DFT (r2SCAN) gives Mg3WN4 (Pmn21, #31) a crystal density of 5.05 g/cm^3, a ΔE vs. competing phases of -153 meV/atom and an energy of cohesion of 5.11 eV/atom.
hybrid DFT (HSE06) predicts that LiU3O8 (P-6, #174) has a calculated smallest valence-to-conduction band separation at the same k-point of 3.53 eV, a crystal density of 8.27 g/cm^3 and a ΔE vs. competing phases of 14 meV/atom.
the study of a defect (r2SCAN+rVV10, against HSE06's band edges) gives a H interstitial defect in spinel MgSc2Te4 a H⁺ interstitial formation energy at the valence band edge of 1.13 eV and a defect formation energy for a midgap Fermi level, minimized over the allowed atomic chemical potentials of 1.70 eV.
DFT (r2SCAN) predicts that NaCl-type zinc sulfide has a net magnetization of 0.00 Bohr magnetons per atom.
DFT (r2SCAN) gives NbMnSi (P-62m, #189) a crystal density of 6.77 g/cm^3, a ΔE vs. competing phases of 11 meV/atom and a DOS at E_F of 0.56 per eV per atom.
r2SCAN+D4 predicts that Sb2AsTe2 (C2/m) has an E_exf per unit area of 26.2 meV Å⁻².
DD-r2SCANH with spin-orbit coupling predicts that Sr2Bi2S5 (P-3m1, #164) has an energy by which the lowest direct gap exceeds the band gap with the DD-r2SCANH functional of 0.00 eV.
r2SCAN, against HSE06's band edges gives a substitutional Fe impurity at the Al site in monoclinic aluminum niobate (C2/m, #12) a depth of the donor charge transition level from the CBM of 3.34 eV, an acceptor ionization energy of 4.09 eV and a depth ΔE of the deepest defect level from the closer of E_c and E_v of 1.78 eV.
hybrid DFT (HSE06) predicts that Be4TeO7 (F-43m) (remark: or more) has a minimum vertical separation between the two lowest conduction bands near the CBM (HSE06) of 3 eV and a minimum direct CB1–CB2 splitting near the CBM (HSE06, up to 5 eV) of 5.00 eV.
hybrid DFT (HSE06) predicts that clinokurchatovite (CaMgB2O5) has a calculated band-gap energy of 7.36 eV.
r2SCAN+rVV10 gives the (013) surface of NbNiSi (Pnma) (no spin) a specific surface energy of 2.88 J/m^2.
RPBE predicts that a (010)-oriented Mn5Al surface (Cmmm, #65) (remark: relaxed again to a volume 8% smaller than its try's) has a RPBE-calculated oxygen adsorption energy ΔE_O* of -1.29 eV, a RPBE-calculated carbon adsorption energy ΔE_C* of 0.47 eV and a carbon adsorption energy minus oxygen adsorption energy calculated with the RPBE functional of 1.76 eV.
r2SCAN+rVV10 gives RbNaCdO2 (I-4m2) a crystal density of 4.64 g/cm^3, a ΔE vs. competing phases of 99 meV/atom and an energy of cohesion of 3.05 eV/atom.
DFT (r2SCAN) gives Sc3Zr4N8 (P-1, #2) a cell volume per atom of 12.4 A^3/atom.
DFT (r2SCAN) predicts that Y3AgN (Imma) has a crystal density of 5.96 g/cm^3, a ΔE vs. competing phases of -5 meV/atom, an energy of cohesion of 4.92 eV/atom and a DOS at E_F of 0.76 per eV per atom.
DFT (r2SCAN) predicts that Sm2RuGa3 (P63/mmc) (remark: 4f moments left out) has a net magnetization of 0.00 Bohr magnetons per atom.
DFT (r2SCAN) predicts that the (101) surface of TiVO4 (C2221) has a specific surface energy of 0.68 J/m^2.
DFT (r2SCAN) predicts that Mg6Se5S (C2/m, #12) has a r2SCAN electronic dielectric constant of 5.61.
r2SCAN+rVV10 predicts that a (010)-oriented pyroxene-type BiGaO3 surface (remark: about 1.8 eV more on a face of like energy) has a semi-local DFT electron affinity (EA) of 2.55 eV and an E_vac − E_VBM (semilocal DFT) of 4.90 eV.
r2SCAN+rVV10 gives a (010)-oriented columbite cadmium metaniobate surface an ionization energy of 7.65 eV.
DFT (r2SCAN) gives a N interstitial defect in Zr2Ti2GaC3 (P63/mmc, #194) a binding energy of an extra nitrogen atom to the host lattice of 0.96 eV, a relaxation volume of one N interstitial of 1.9 Å3 and a Δμ_tot of the cell upon incorporation of a single N atom of 0.00 μ_B.
DFT (r2SCAN) gives a (401)-oriented BaBiBS4 surface (C2/m, #12) a specific surface energy of 0.20 J/m^2.
DFT (r2SCAN) predicts that a (11-21)-oriented BaPd6Ga4 surface (P-6m2, #187) has a specific surface energy of 1.11 J/m^2.
r2SCAN+U predicts that MgFe2O(AsO4)2 (Pnma, #62) has an E_f of -1.74 eV/atom.
DFT (r2SCAN) predicts that LaPm2Si4 (Immm) has a mean energy for a set of vacant lattice sites of 1.49 eV.
DFT (r2SCAN) gives a (10-14)-oriented BaSr2PbF8 surface (R-3m, #166) an ionization energy of 6.61 eV.
DFT (r2SCAN) predicts that a (0001) slab of TiCr2AlC2 (chromium titanium aluminum carbide) (P63/mmc, #194) (remark: on the Cr side of (0001), next to Cr) has an E_FS(H2 dissociation, adjacent fragments, r²SCAN) of -2.19 eV.
DFT (r2SCAN) gives Ca2GeN2 (P42/mbc, #135) a crystal density of 3.85 g/cm^3, a ΔE vs. competing phases of -40 meV/atom, an energy of cohesion of 4.49 eV/atom and a DOS at E_F of 0.06 per eV per atom.
DFT (r2SCAN) gives Heusler LuPd2In (Fm-3m) a G-modulus of 42 GPa and a Young's modulus (Y) of 113 GPa.
DFT (r2SCAN) predicts that BaPbGeO4 (P212121, #19) has a compression modulus of 53 GPa.
DFT (LDA) predicts that a (021)-oriented Ba3O surface (Cmme, #67) has a work function Φ of 2.45 eV.
DFT (r2SCAN) gives Ni2Mo3Se4 (P-1, #2) a G-modulus of 28 GPa and a Young's modulus (Y) of 72 GPa.